Simulation summary

At the r²SCAN level, a Zr atom occupying a Pd lattice site (site 1 of 2) in D022 NbPd3 [I4/mmm, tetragonal] (1 in 27) shows a substitution energy of 0.57 eV.